Calculated properties

B2 CoFe, (110) facet, film thickness 10.1 Å by PET-OMat-S (machine-learned potential) -> surface formation energy 2.31 J m⁻²
Mg3 Pb2 Se6 Sn1 (C2/m) by PBE (remark: doubtful) -> electron band mass 0.26 m_e
CdZn3O4 (P3m1), under +0.75% of biaxial strain in the (0001) plane by PBEsol -> lattice constant a 3.318 Å, c-axis lattice parameter 10.84 Å
Ba3 S1 Se2 (P-6m2), neutral vacancy on the Ba sublattice (site 2 of 4), 36-atom supercell by RPBE (remark: doubtful: the moment doesn't fit the electron count, so bands are partly filled on this k-mesh) -> net magnetic moment of the simulation cell (spin only) 1.864 Bohr magnetons, largest local magnetic moment (spin contribution) 0.184 Bohr magnetons